Formula	Symmetry	System	Theory	Nearest-neighbour Zn–C distance, charge state +1 [angstrom]	off-centre displacement of the Zn atom at charge +1 [angstrom]	Nearest-neighbour Zn–C distance, charge state 0 [angstrom]	off-centre displacement of the Zn atom at charge 0 [angstrom]	Nearest-neighbour Zn–C distance, charge state -1 [angstrom]	off-centre displacement of the Zn atom at charge -1 [angstrom]
4H-SiC	P63mc	Zn on Si's site, on the 2b site with 4 C neighbours at a mean 1.89 Å	DD-RSH-CAM	2.07	0.02	1.98	0.07	2.01	0.08